First-principles data

1. Bi$_2$O$_5$Si (Cmc2$_1$, No. 36), (3 1 0) surface: the study of adsorption in HSE06 (starting from r²SCAN's structures) ΔE$_{ads}$(CO) at the HSE06 level -0.14 eV
2. Bi$_3$ClMn$_2$O$_6$ (P2/c, No. 13), (0 1 0) surface: the study of adsorption in HSE06 (starting from r²SCAN's structures) ΔE$_{ads}$(CO) at the HSE06 level 0.00 eV
3. Ag2ZnGeTe4 (I-4), (110) surface: the study of adsorption in HSE06 (starting from r²SCAN's structures) ΔE$_{ads}$(CO) at the HSE06 level -0.22 eV
4. AgInMg$_2$S$_4$ (Cm, No. 8), (0 1 0) surface: the study of adsorption in HSE06 (starting from r²SCAN's structures) ΔE$_{ads}$(CO) at the HSE06 level -0.46 eV
5. Bi4CdTe7 (P-3m1), (0001) surface: the study of adsorption in HSE06 (starting from r²SCAN+D4's structures) ΔE$_{ads}$(CO) at the HSE06 level -0.12 eV
6. B$_4$MoNb$_2$Ti$_3$ (Amm2, No. 38), (0 1 1) surface: the study of adsorption in HSE06 (starting from r²SCAN's structures) ΔE$_{ads}$(CO) at the HSE06 level -3.372 eV
7. CuInSiTe4 (I-4), (100) surface: the study of adsorption in HSE06 (starting from r²SCAN's structures) ΔE$_{ads}$(CO) at the HSE06 level -0.58 eV
8. FeLi$_2$O$_8$S$_2$ (P2$_1$/c, No. 14), (0 1 1) surface: the study of adsorption in HSE06 (starting from r²SCAN's structures) ΔE$_{ads}$(CO) at the HSE06 level -0.03 eV
9. Ge$_3$Se$_4$ (P$\bar{1}$, No. 2), (0 1 $\bar{1}$) surface, slab: large: the study of adsorption in HSE06 (starting from r²SCAN+rVV10's structures) ΔE$_{ads}$(CO) at the HSE06 level -0.03 eV
10. Ge$_5$Te$_6$ (R$\bar{3}$m, No. 166), (0001) surface: the study of adsorption in HSE06 (starting from r²SCAN+rVV10's structures) ΔE$_{ads}$(CO) at the HSE06 level 0.00 eV
11. Zr3N2 (R-3c), (01-12) surface, slab: large: the study of adsorption in HSE06 (starting from r²SCAN's structures) ΔE$_{ads}$(CO) at the HSE06 level -2.182 eV
12. La$_2$OSn (P4/nmm, No. 129), (0 0 1) surface: the study of adsorption in HSE06 (starting from r²SCAN's structures) ΔE$_{ads}$(CO) at the HSE06 level -0.41 eV
13. GeSi2Se6 (C2/c), (20-1) surface: the study of adsorption in HSE06 (starting from r²SCAN+rVV10's structures) ΔE$_{ads}$(CO) at the HSE06 level -0.19 eV
14. Hf$_7$N$_8$ (P$\bar{1}$, No. 2), (2 1 2) surface: the study of adsorption in HSE06 (starting from r²SCAN's structures) ΔE$_{ads}$(CO) at the HSE06 level -1.046 eV
15. orthorhombic S$_3$Sb$_2$, (1 0 0) surface, slab: large: the study of adsorption in HSE06 (starting from r²SCAN+rVV10's structures) ΔE$_{ads}$(CO) at the HSE06 level -0.01 eV
16. AgS2 (Pa-3), (100) surface: the study of adsorption in HSE06 (starting from r²SCAN's structures) ΔE$_{ads}$(CO) at the HSE06 level -0.59 eV